r²SCAN-D4//ωB97X-D3(BJ) gives cleavage of the ClO2F–O bond in gas-phase ClO3F (remark: not checked against measurements) a bond dissociation energy (BDE) at 0 K of 2.33 eV. r²SCAN-D4//ωB97X-D3(BJ) gives the gas-phase dissociation AlH(NMe3) → AlH + NMe3 (remark: not checked against measurements) a bond dissociation energy (BDE) at 0 K of 0.79 eV. ωB97M-V//ωB97X-D3(BJ) gives the gas-phase dissociation BMeEt → BMe + C2H5 (remark: not checked against measurements) a bond dissociation energy (BDE) at 0 K of 2.96 eV. r²SCAN-D4//ωB97X-D3(BJ) predicts that cleavage of the CrCl–O bond in gas-phase CrOCl (remark: not checked against measurements) has a bond dissociation energy (BDE) at 0 K of 5.23 eV. PBE0-D3(BJ)//ωB97X-D3(BJ) gives the gas-phase dissociation BMe2(NMe2) → BMe(NMe2) + CH3 (remark: not checked against measurements) a bond dissociation energy (BDE) at 0 K of 4.20 eV. r²SCAN-D4//ωB97X-D3(BJ) predicts that cleavage of the InH2–H bond in gas-phase InH3 (remark: not checked against measurements) has a bond dissociation energy (BDE) at 0 K of 2.92 eV. B2GP-PLYP-D3(BJ)//ωB97X-D3(BJ) gives cleavage of the HOSO3–H bond in gas-phase H2SO4 (parent molecule: sulfuric acid) (remark: not checked against measurements) a bond dissociation energy (BDE) at 0 K of 4.59 eV. ωB97M-V//ωB97X-D3(BJ) gives the gas-phase dissociation SbH2Ph → SbH2 + Ph (remark: not checked against measurements) a bond dissociation energy (BDE) at 0 K of 2.80 eV.